V_O defect in amorphous In-Ga oxide, In/Ga = 2/1, model 7 (180 atoms/cell)
functional: DD-PBE0
remark: a learned potential made the glass; not checked against measurements; corrected for the glass's own relaxation
long-range Em from the lowest-energy site in the +2 charge state: 1.44 eV

hydrogen interstitial in a-Ga₂O₃, model 6 (180 atoms/cell)
functional: r²SCAN
remark: a learned potential made the glass; the activation energy is too high, to judge by measurements
long-range Em from the lowest-energy site in the +1 charge state: 1.67 eV